W(CO)6 on an initially clean (10-10) surface of AlN, coverage 1.08 per nm², intact by HSE06-D3//r²SCAN+rVV10 (remark: not checked against measurements; at best metastable, as a reacted form is lower in r2SCAN+rVV10; a bond of the surface opens) => adsorbate binding energy Eb (more negative = stronger binding) -4.12 eV